First-principles data

Calculations on the (10-11) surface plane of CoCu2Pt2 (#166) (4.6 Å film) with PBEsol+DMFT yield a largest lasting moment of a d shell in the paramagnet of 1.684 μB, a largest instantaneous moment of a d shell of 1.960 μB and a mass enhancement of the quasiparticles of 3.434.
Calculations on the (0001) surface plane of CrRu3 (#194) (4.2 Å film) with DFT-PBEsol yield a density of states within about 0.2 eV of the Fermi level of 1.147 states/eV per atom.
Calculations on Rh-site Mn (site 1 of 2) in IrRh3 (#139) (1 in 24) with DFT-HSE06 (remark: doubtful: it includes the strain energy of another functional's geometry) yield a substitution energy of -0.99 eV.
Calculations on Cr-site Zr in AlB2-type B2Cr (1 in 8) with PBEsol+DMFT yield a largest lasting moment of a d shell in the paramagnet of 1.204 μB and a largest instantaneous moment of a d shell of 2.203 μB.
Calculations on 1T-HfTe2 (#164) with SOGGA yield a density of states within about 0.4 eV of the Fermi level of 0.278 states/eV per atom.
With PET-OMat-S (machine-learned potential), we obtain for GaRh2V (#123) an elastic constant C44 of 107.4 GPa, a Poisson's ratio (Hill average) of 0.304, a longitudinal speed of sound in a polycrystal of 5.678 km/s, a transverse speed of sound in a polycrystal of 3.014 km/s and an elastic Debye temperature of 417.3 K.
With DFT-r2SCAN, we obtain for the (110) surface plane of IrMnMoSi (#216) (4.2 Å film) (remark: doubtful) a mean distance to the nearest neighbour of 2.546 Å, a distance between the film's outermost nuclei of 2.609 Å and a shortest distance between two atoms of 2.486 Å.
Calculations on TaTe5 (Cmcm) with HSE06+D3(BJ) yield a density of states within about 0.4 eV of the Fermi level of 0.358 states/eV per atom.
With PBEsol+DMFT, we obtain for the (100) surface plane of Ga2Hf2Ti (#127) (3.5 Å film) a largest lasting moment of a d shell in the paramagnet of 1.299 μB and a largest instantaneous moment of a d shell of 1.972 μB.
Calculations on the (110) surface of ZrTiPd2 (P4/mmm) (10.8 Å film) with DFT-r2SCAN yield a mean distance to the nearest neighbour of 2.677 Å, a distance between the film's outermost nuclei of 8.997 Å and a shortest distance between two atoms of 2.522 Å.
Calculations on the (100) surface plane of Bi7La3 (#65) (9.7 Å film) with HISS (remark: doubtful: it includes the strain energy of another functional's geometry) yield a surface energy of 0.41 J/m².
With DFT-r2SCAN, we obtain for a neutral vacancy on the Pb sublattice (site 4 of 4) in Pb7Se6Te (#2) (28-atom cell) a mean outward shift of the defect site's first shell of neighbours of 0.053 Å and a largest shift of a host atom of 0.181 Å.
Calculations on S-site B in Pb3SZr5 (#193) (1 in 4) with PET-OMat-S (machine-learned potential) yield a substitution energy of 1.66 eV.
With PBEsol+U, we obtain for O-site N in O2U (#225) (1 in 16) (remark: doubtful) a spin polarisation near the Fermi level of 100 %.
With DFT-r2SCAN, we obtain for Al-site Hf in B2 AlNi (#221) (3.12% Hf) a lattice constant a of 2.875 Å, a mean distance from the doped site to its 8 nearest neighbours of 2.551 Å and a change in volume per atom of 1.190 %.
With DFT-HSE06, we obtain for a (100) film of InAl2P2As (about 8 Å thick (on the ordered crystal's own axes), with Sb for the outermost As) a theoretical smallest direct gap of 1.834 eV.